{"compound": "ScInGa2N4", "space_group": "Pm", "method": "HSE06", "calculated band gap [eV]": 2.74}
{"compound": "niobium tetrabromide (NbBr4)", "space_group": "C2/m", "method": "PBE+D3(BJ)", "calculated band gap [eV]": 0.79}